Calculated properties

Compound; Symmetry; Theory; Mixing enthalpy with respect to Pm Hg4S3Te and Pm Hg4S3Se [meV per atom]
Hg8S6TeSe; Cm, no. 8; HSE06 hybrid DFT; 1.680